DFT (PBEsol) predicts that ordered Ba2Zn0.75Hg0.25O3 (P1, triclinic) has a volume of 17.5 Å3/atom.
B1WC gives MgAlGaSnAs4 (I-4) a calculated energy band gap of 1.61 eV.
SCAN+rVV10 predicts that a neutral O interstitial in La3CrAlS7 (P63) (24-atom cell) has a net μ_spin per cell of 8.001 μ_B and a largest atomic spin magnetic moment of 3.634 μ_B.
DFT (PBEsol) predicts that the ZnMn2V (110) surface (P4/mmm, tetragonal) (film thickness 8.2 Å) (remark: doubtful) has a density of electronic states g(E) within roughly 0.2 eV on either side of the Fermi level of 0.820 states/eV per atom, an electron spin polarization in an energy window around EF of -32.51 % and a largest atomic spin magnetic moment of 2.664 μ_B.
DFT (PBEsol) gives Ir2Ti2Mg (P4/mbm, tetragonal) a volume of 16.1 Å3/atom.
PBEsol+SOC predicts that a sheet of CuC4N2H4Cl2 has an E_vac − E_CBM of 4.89 eV.
DFT (r2SCAN) predicts that the TiNaK2OF5 (100) surface (I4mm, tetragonal) (film thickness 11.7 Å) has a valence band maximum below the vacuum level of 7.15 eV.
PET-OMAD-S+D3(BJ) (machine-learned potential) gives a sheet of SbTeCl (P3m1, trigonal) (3 monolayers) a cleaving energy of 0.54 J/m2.